| Crystal | Space group | System | Method | Remark | Result |
|---|---|---|---|---|---|
| 3-hexyne adsorbed on hydroxylated anatase TiO2(001), with 4.7 terminal OH per nm² | - | coverage 0.78 per nm², intact | r²SCAN+rVV10 | the real surface's reconstruction is left out | closest-contact distance between adsorbate C and surface H atoms not bonded to each other 2.02 Å |
| cubic zinc telluride | No. 216 | nearest-neighbor N_Te–H_i pair, charge 0, C3v symmetry, local vibrational mode: the 3rd highest of 5, 2-fold degenerate | r2SCAN | - | fraction of the mode's kinetic energy localized on the defect's N atom 0.83; fraction of the mode's kinetic energy localized on the defect's H atom 0.07; squared amplitude of the normalized mass-weighted eigenvector on a Zn atom 2.00 Å from the defect N, largest of 3 such values 0.03; fraction of the mode's kinetic energy on a Zn atom 2.00 Å from the defect's N atom (2nd largest fraction among 3 such atoms) 0.03; kinetic energy fraction of the mode localised on the 3rd largest contributor of the 3 Zn neighbours at 2.00 Å from the defect N 0.03 |
| T-phase (P42/nmc) HfO2 (110) film with 6 layers of metal ions and vacuum on both sides | - | indexed on a 3.6 × 3.6 × 5.2 Å cell, with 1 H2O taken up on each face per 26 Å² cell | PBEsol on r²SCAN+rVV10 geometries | the same calculation in r2SCAN+rVV10 missed its lab check; it may have no barrier to the lower form; the bare film was held to its symmetry; only metastable | integral adsorption energy per H2O, starting from the uncovered film (negative for exothermic uptake) -1.955 eV |
| an O vacancy with added 2 H near the interface of amorphous HfO2 on amorphous In2O3 | - | 6.5 Å into the amorphous In2O3 from interface 1 | r2SCAN | one site in one model; one charge is only metastable; the passivant doesn't stay bonded at the defect; a nearby site is lower; a lower state of another sort isn't counted; includes a wider rearrangement of the stack; an unsure charge correction; the same calculation in HSE06 missed its lab check | (+4/+2) charge transition level above the a-In2O3 VBM 2.32 eV |
| hydroxylated m-ZrO2(-111) with 4.5 bridging OH/nm² | - | reaction C4H9S* → C4H8 + S* + H* at a full inhibitor layer of butanethiol (bound by BuSH + OH* → C4H9S* + H2O; 3.0 per nm²), 1.33 nm² cell | transition-state theory on rev-vdW-DF2//r²SCAN+rVV10 | r2SCAN+rVV10 missed its lab check on layers' densities and losses; with estimated vibrations | base-10 logarithm of the forward rate constant in s⁻¹ at 250 °C -7.5 |
| OH-covered Cu2O(100) (5.6 bridging OH per nm²), a model for native Cu oxide | - | HfCl4 adsorbed on a full inhibitor layer of butylphosphonic acid (bound by BuPO3H2 + OH* → PC4H10O3* + H2O; 5.6 per nm²), 1.43 nm² cell, gas at 10 Pa | transition-state theory on r²SCAN+rVV10 | not checked against measurements; with estimated vibrations | common logarithm of the fraction of sites occupied by the intact molecule at equilibrium at 250 °C, disregarding reactions -10.3 |
| SiH4 on unpassivated, bare Cu(111) | - | coverage 1.14 per nm², intact | r²SCAN+rVV10 | - | slab deformation energy 0.06 eV; E_def(adsorbate) 1.34 eV; interaction energy of the strained adsorbate and surface in the distortion/interaction analysis -2.00 eV; E_ads,nl (nonlocal dispersion part of the adsorption energy) -0.26 eV; zero-point energy change upon adsorption (ΔZPE) -0.02 eV; ω_max of the adsorbate (harmonic) 2192 cm⁻¹ |
| tetragonal Ti2CN | No. 141 | neutral V_Ti center, removed Ti referred to the pure element | RPBE on rescaled r²SCAN geometries | not checked against measurements | ΔE_f 5.20 eV |
| C2H5* → CH3CH* + H* on Co/Si-terminated CoSi2(110) | - | - | r²SCAN+rVV10//rev-vdW-DF2 | not checked against measurements | reaction energy at infinite separation of the adsorbed species -0.23 eV |
| CuAu-I ordered InGaAs2 | - | Ga_As center, In and Ga in alternate (001) planes (the real alloy is mostly random), charge 0, atom: In with 3 As at 2.61 to 2.74 Å and 1 Ga at 2.75 Å, 2.7 Å from the defect | r²SCAN ΔSCF | such values missed their lab check, which had only other elements; one k-point can split like atoms by about 0.3 eV | binding-energy shift of the In 3d photoemission peak from its position in the defect-free material -0.11 eV; In 3d initial-state CLS vs. defect-free bulk 0.13 eV; core-hole screening component of the indium 3d XPS chemical shift vs. the defect-free crystal -0.24 eV |
| amorphous InZnO_x (In/Zn = 1/1) | - | O atom (bonded to 1 In and 3 Zn; 3.82 Å from the defect) at interstitial H (charge +1; as a hydroxyl; nearest metals Zn at 2.2 Å, Zn at 2.4 Å, Zn at 2.5 Å, In at 2.6 Å and In at 2.7 Å) | HSE06 on r²SCAN geometries | such values missed their lab check; a learned potential made the glass; includes a lasting rearrangement of the glass | ¹⁷O NMR quadrupolar coupling parameter C_Q 3.07 MHz |
| gas-phase protolysis Ir(acac)(cod) + N2H4 → Ir(NH2NH)(cod) + Hacac | - | Hacac: acetylacetone (enol), acac: acetylacetonate, cod: 1,5-cyclooctadiene | transition-state theory with Eckart tunneling on ωB97M-V//ωB97X-D3(BJ) | this method missed its lab check on rates | log10 of the per-collision reaction probability at 100 °C in the high-pressure limit -16.7; log10 of the per-collision reaction probability at 200 °C in the high-pressure limit -14.3; log10 of the per-collision reaction probability at 300 °C in the high-pressure limit -12.8; log10 of the per-collision reaction probability at 400 °C in the high-pressure limit -11.6 |
| amorphous MgAl2O4 | - | reaction Mg-O + H2O → Mg-OH + H-O of one molecule with one Mg-O bond, at one 2.05 Å bond picked as typical, with the attacked Mg bonded to 5 O, and the leaving O to 3 Al and 1 Mg at angles of 96°, 111° and 114° to the bond | r²SCAN on r²SCAN+rVV10 geometries | barely checked against measurements; a learned potential made the glass; other bonds change too; probably about 0.2 eV too low, to judge by coupled cluster on molecules; the search is unsure in glasses with a metal; includes the molecule's move from another atom, where it may react more easily; next to no barrier is left with zero-point energy; the attacked bond doesn't fully break | transition-state energy above the molecule's lowest state beside the bond 0.02 eV |
| β-Si3N4(0001) surface terminated with 6.0 OH nm⁻² and 6.0 NH nm⁻² | - | reaction O-[C3H9Si]* + MoCl5 → O-MoCl4* + [C3H9Si]Cl at a full inhibitor layer of (dimethylamino)trimethylsilane (bound by SiMe3(NMe2) + H* → SiC3H9* + C2H7N; 2.0 per nm²), 1.50 nm² cell | rev-vdW-DF2//r²SCAN+rVV10 | not checked against measurements; the separated products may be too high; the slab has a lower form | overall reaction energy, separated reactants to separated products 0.32 eV |
| Σ49 (853)[-111] symmetric tilt grain boundary in diamond-cubic Si | - | - | PBEsol | not checked against measurements; a lower structure may exist; may not be converged; the cut leaves faces that lie above the crystal's plain ones; may depend on the cell's size | interfacial work of separation 2.40 J m-2 |
| the gas-phase ion-pair formation e⁻ + HfCl4(NCMe) → HfCl4⁻ + MeCN⁺ + e⁻ | - | NCMe: acetonitrile | PBE0-D3(BJ)//ωB97X-D3(BJ) | not checked against measurements | thermodynamic energy threshold E_thr at 0 K 11.39 eV |
| O vacancy with one H inside, in amorphous InZnO (cation ratio In:Zn = 1:3) | - | mean over sites, Fermi level at the conduction band minimum, against ½O2 and ½H2 | DD-PBE0 | a learned potential made the glass; not checked against measurements | formation energy of the defect in the +1 charge state 3.17 eV |
| near-interfacial Si DB (three back bonds to C) with added H in a stack of Al2O3 on (0001)-face 4H-SiC | - | 0.9 Å into the 4H-SiC from interface 1, the Si face, (0001), of 4H-SiC against Al2O3 | HSE06 | one site in one model; a lower structure may be missing; this method missed its lab check | binding energy (positive if bound) relative to interstitial H 4.8 Å into the 4H-SiC (Fermi level at the VBM of 4H-SiC) 0.56 eV; binding energy (positive if bound) relative to interstitial H 4.8 Å into the 4H-SiC (Fermi level at mid-gap of 4H-SiC) 3.69 eV; binding energy (positive if bound) relative to interstitial H 4.8 Å into the 4H-SiC (Fermi level at the CBM of 4H-SiC) 2.04 eV |
| vacancy on an O site in a stack of amorphous Al2O3 with TiN(001) electrodes on both sides | - | 2.2 Å from the electrode's outer plane at interface 1, at a site bonded to 3 Al + 1 Ti, 8.6×10¹³ per cm² | PBEsol | one site in one model | defect-to-electrode electron transfer (Bader charge analysis) 0.17 |
| a vacancy of S beside a vacancy of S across the layer in free-standing monolayer GeS (puckered) | - | - | dielectric-dependent range-separated hybrid r²SCAN | - | q at E_F = E_VBM + E_g/2 0.00 e; most positive thermodynamically stable charge 1 e; q_min (stable charge states) -2 e |
| gas-phase dissociation TiCpMe → TiMe + Cp | - | - | ωB97M-V//ωB97X-D3(BJ) | not checked against measurements | bond dissociation energy D_0 4.33 eV |
| hexagonal carborundum | No. 186 | Si knock-on, 4H polytype, on one of the polytype's inequivalent sites, bonded to 4 C, 192-atom cell at 0 K, kicked along [0.71 0.07 -0.78 1], 22° from pointing at a bonded neighbour, on a line that passes 0.7 Å from the C atom 1.8 Å ahead, one trajectory after a recoil of 67.5 eV | r2SCAN | not checked against measurements; run without spin, though a magnetic state lies lower | total formation energy of the relaxed residual defects 24.60 eV |
| non-crystalline In–Ga–Zn oxide with [In]:[Ga]:[Zn] = 3:1:1 | - | Zn atom (bonded to 4 O; 3.43 Å from the defect) at interstitial H (charge -1; as H on metal; nearest metals Zn at 1.7 Å, In at 1.9 Å, Zn at 2.5 Å, Ga at 3.0 Å and In at 3.1 Å) | LAK on r²SCAN geometries | such values missed their lab check; a learned potential made the glass; usually not the lowest form at this charge | ⁶⁷Zn C_Q -23.3 MHz |
| short-circuited W(110)/Hf0.5Zr0.5O2(001)/W(110) capacitor with a polar Pca2_1 film | - | 8 cation planes thick, ordered alloy, bcc W strained to fit the film, abrupt single-domain model, polarization counted from cubic fluorite, with 1/2 O removed and 1/2 N added for each outermost cation at its top interface, polarized away from the top interface, planes counted from the interface that the polarization points away from | r²SCAN+rVV10 | not checked against measurements | layer-resolved out-of-plane cation–anion polar shift (cation layer 2) 0.29 Å; layer-resolved out-of-plane cation–anion polar shift (cation layer 3) 0.30 Å; layer-resolved out-of-plane cation–anion polar shift (cation layer 4) 0.31 Å; layer-resolved out-of-plane cation–anion polar shift (cation layer 5) 0.31 Å; layer-resolved out-of-plane cation–anion polar shift (cation layer 6) 0.31 Å; layer-resolved out-of-plane cation–anion polar shift (cation layer 7) 0.32 Å |